Calculated properties

- C$_{12}$H$_{12}$N$_{2}$O$_{2}$ (space group P-1, no. 2), at 3 GPa: r2SCAN+rVV10 theoretical smallest direct gap 0.344 eV
- LaAg$_{2}$Sn$_{2}$ (space group I4/mmm, no. 139): PET-MAD-S 1.6 (machine-learned potential) ΔE$_{f}$ -0.46 eV/atom
- HfSiC$_{2}$ (space group R3m, no. 160), +0.75% uniaxial strain along [0001]: DFT (PBEsol) atomic volume 13.0 Å3/atom
- Fe2CoPd (space group I4/mmm): PET-OMat-S (machine-learned potential) elastic tensor component C$_{44}$ 84.02 GPa, polycrystalline Poisson's ratio ν (Hill average) 0.346, longitudinal sound velocity v$_{l}$ (polycrystalline) 4.769 km/s, polycrystalline transverse sound velocity 2.314 km/s, Debye temperature Θ$_{D}$ from the average sound velocity 331.9 K
- SAsF$_{3}$ (space group Pnma, no. 62): rev-vdW-DF2 (remark: doubtful: it relaxed to a cell whose proportions differ from the given one's by over 8%) hole effective mass m$_{h}$* harmonically averaged over directions 3.497 mₑ
- Sr3MnN3 (space group P63/m), +1% biaxial strain in the (0001) plane: DFT (LDA) (remark: doubtful) spin polarization ratio near the Fermi energy 46.82 %
- CdPb$_{3}$Se$_{4}$ (space group I-42m, no. 121): optB88-vdW elastic tensor component C$_{11}$ 38.31 GPa, elastic tensor component C$_{12}$ 35.07 GPa, elastic tensor component C$_{13}$ 35.81 GPa, elastic tensor component C$_{33}$ 39.57 GPa, elastic tensor component C$_{44}$ -7.07 GPa
- Nb6MoRu (space group I4/mmm), +1.2% shear strain between [110] and [001]: DFT (r2SCAN) avg. NN distance r$_{NN}$ 2.779 Å, shortest Mo–neighbor distance in the first coordination shell 2.768 Å, longest Mo–neighbour distance in the first coordination sphere 2.791 Å
- C$_{12}$H$_{6}$N$_{2}$O$_{2}$S$_{2}$ (space group P2$_{1}$/c, no. 14), at 4 GPa: rev-vdW-DF2 electron effective mass m* 1.90 mₑ
- Hf$_{4}$Mo (space group Fmmm, no. 69): DFT (PBEsol) ΔE$_{f}$ 0.11 eV/atom
- Ag$_{8}$Si (space group I4/mmm, no. 139): vdW-DF (remark: doubtful: the k-mesh, or the interpolation on it, may be too coarse) DOS within ~0.2 eV of E$_{F}$ 0.253 states/eV per atom
- Ta$_{5}$Ir$_{4}$Pd (space group P4/mmm, no. 123): DFT (r2SCAN) DOS within ~0.2 eV of E$_{F}$ 0.696 states/eV per atom
- NbVF$_{6}$ (space group Fm-3m, no. 225): PBEsol+SOC (remark: not the ground state) theoretical E$_{gap}$ 0.00 eV
- Be$_{2}$Zn$_{2}$STe$_{3}$ (space group R3m, no. 160), +2.25% shear strain between [11-20] and [0001]: DFT (PBEsol) E$_{strain}$ 1.035 meV/atom, shear stress τ 0.646 GPa
- MoAgCl$_{6}$ (space group R-3, no. 148), +2% uniaxial strain along [1-100]: hybrid DFT (HSE06) (remark: doubtful) theoretical E$_{gap}$ 0.80 eV
- Pb$_{3}$Zn$_{2}$S$_{2}$Te$_{3}$ (space group Imm2, no. 44): hybrid DFT (HSE06) theoretical smallest direct gap 1.020 eV
- Ca$_{2}$CeIr (space group Cmcm, no. 63): hybrid DFT (HSE06) (remark: doubtful: the reference from which the result counts may be unsound) ΔE$_{f}$ -0.56 eV/atom
- LaZnSb (space group P63/mmc): DFT (PBEsol) ΔE$_{f}$ -0.74 eV/atom
- Mg$_{6}$Pd$_{8}$PbAs (space group P2/m, no. 10): PET-OMAD-S (machine-learned potential) ΔE$_{f}$ -0.60 eV/atom
- FeGa5 (space group I4/mcm): DFT (r2SCAN) ΔE$_{f}$ -0.01 eV/atom
- ZnS$_{2}$C$_{2}$Se$_{6}$F$_{6}$ (space group R-3, no. 148), at 6 GPa: r2SCAN+D3(BJ) theoretical E$_{gap}$ 0.00 eV
- Ti$_{5}$Pt (space group C2/m, no. 12): PET-OMat-S (machine-learned potential) atomic volume 16.6 Å3/atom
- CI$_{2}$Se$_{4}$ (space group Pna2$_{1}$, no. 33): rVV10 (remark: doubtful: it relaxed to a cell whose proportions differ from the given one's by over 8%) ΔE$_{f}$ 0.10 eV/atom
- NaTaF6 (space group R-3m): OFR2 theoretical E$_{gap}$ 6.31 eV